First-principles data

[r2SCAN+rVV10] amorphous SiO₂ with a surface OH density of 4.1 nm⁻², band of the O-H stretch of hydrogen-bonded OH bonded to Si (the higher in wavenumber of 2 such; 2 modes per cell) at the reacting site before the step O-H* + (O)2Hf(C5H5)(NMe2)* → (O)3Hf(C5H5)* + HNMe2 (earlier: HfCp(NMe2)3 binds at O-H and loses NMe2 as HNMe2, then the grafted group loses NMe2 as HNMe2 to another O-H), supercell cross-section 1.5 nm² (remark: such values missed their lab check in r2SCAN+rVV10; one small patch, and a learned potential made the glass): harmonic vibrational frequency of the band's lowest mode = 3600 cm-1, ν̃_harm of the band's highest-wavenumber component = 3625 cm-1, ν̃_harm (E ⊥ surface) = 3604 cm-1, harmonic frequency for in-plane polarization = 3612 cm-1